First-principles data

La2MnIr3Si4 in P-4m2 by DFT (r2SCAN) => Mn quadrupolar coupling constant CQ (absolute value) 5.32 MHz, highest Mn NQR frequency 1.50 MHz
Lu3Au3Sb4 in I-43d by DFT (r2SCAN) => Au quadrupolar coupling constant CQ (absolute value) 27.0 MHz, highest Au NQR frequency 13.5 MHz
LuIrGe in Pnma, #62 by DFT (r2SCAN) => Ir quadrupolar coupling constant CQ (absolute value) 279 MHz, highest Ir NQR frequency 158 MHz
Y2Rh3Ir in R-3m by DFT (r2SCAN) => Ir quadrupolar coupling constant CQ (absolute value) 334 MHz, highest Ir NQR frequency 167 MHz